Q: What does RPBE on r²SCAN geometries give for iron impurity atoms dissolved in tetragonal IrO2 (space group P4_2/mnm, No. 136) (chemical potentials bounded by the elemental phases or spontaneous vacancy formation, competing compounds not considered) (remark: the same calculation in r2SCAN missed its lab check; this route is in doubt)?
A: The activation energy for Ir-vacancy-mediated diffusion at equilibrium under Ir-rich conditions, referenced to the most stable site is 6.01 eV and the equilibrium Ea for Ir-vacancy-assisted diffusion from the ground-state site, O-rich is 4.18 eV.

Task: estimate the r²SCAN+rVV10 result for the band of the symmetric Si-N stretch of NH bonded to two Si (mixed with the rock of CH3 bonded to Si; Si-C stretch of CH3 bonded to Si; one mode per cell) at the reacting site after the step N-H* + SiMe3(NMe2) → N-SiMe3* + HNMe2 on Si(100)-(2×1), with one NH2 and one H on each dimer, and every NH2 on the same side of the row (1.2 nm² cell) (remark: not checked against measurements; the product may have lower forms).
Answer: integrated IR absorption intensity per cell, polarised along the surface normal 0.1 km/mol

Q: What does RPBE//rev-vdW-DF2 give for the reaction CHCHCCHC* → CHCHCCC* + H* on Al/Cu-terminated η2-CuAl(001) (axes b < c < a) (remark: not checked against measurements)?
A: The reaction energy for separately adsorbed reactants and products is 0.33 eV.

Q: What does r²SCAN give for an O atom (bonded to 2 In and 1 Ga; 3.16 Å from the defect) at two interstitial H from a split H2 (charge 0; as one H on metal and a hydroxyl; the metals nearest to either H are Zn at 1.6 Å, Ga at 2.4 Å, Zn at 2.5 Å, Ga at 2.6 Å and Zn at 2.7 Å) in amorphous InGaZnO4 with a low mass density of 5.53 g cm⁻³ (remark: not checked against measurements; a learned potential made the glass; with the core hole its sign may differ)?
A: The initial-state O 1s core-level binding energy shift relative to the O average in the defect-free film is -0.22 eV and the initial-state O 1s core-level binding energy shift relative to the same atom in the defect-free structure is 0.17 eV.